DFT results

We ran HSE06 on MgGeP2 (space group I-42d) (+3% biaxial strain in the (001) plane, other dimensions held) and found that its absorption edge at α = 10 μm⁻¹ is 2.841 eV, its reflectance (589 nm) is 26.95 %, its RI at 589 nm is 3.159, its k at 589 nm is 0.002, its RI at 193 nm is 2.027 and its k at 193 nm is 2.514.